{"formula": "CuRuYLa", "sg": "F4̄3m", "case": "(110) facet, t_film = 4.9 Å", "xc": "r2SCAN+SOC", "WF [eV]": 2.7}
{"formula": "HfCu2", "sg": "P6/mmm", "case": "(10-11) surface, 20.1 Å film", "xc": "r2SCAN+SOC", "WF [eV]": 4.2}
{"formula": "GaSc₄GeC₂", "sg": "P6̄m2", "case": "(112̄0) facet, t_film = 6.5 Å", "xc": "BEEF-vdW", "WF [eV]": 2.9}
{"formula": "Ga₂SeS", "case": "neutral V_Ga (next to 1 Ga, 2 S and 1 Se) in a sheet, supercell of 32 atoms", "xc": "DFT-r2SCAN", "remark": "doubtful", "WF [eV]": 5.8}